| formula | space group | system | theory | distance from H to its nearest atom (at the core, charge +1) [Å] | Löwdin charge of H (at the core, charge +1) [e] | distance of its best site from the core's centre (charge +1) [Å] | excess Voronoi volume of its best site in the clean core (charge +1) [%] |
|---|---|---|---|---|---|---|---|
| cubic AlAs | F$\bar{4}$3m, cubic | hydrogen interstitial at the Al-core 90-degree Shockley partial, Burgers vector 1/6⟨112⟩, line along ⟨110⟩, glide plane (111), core structure: glide set, with the double-period reconstruction, one defect per 16.1 Å of line | r2SCAN | 1.65 | -0.22 | 1.9 | 0.2 |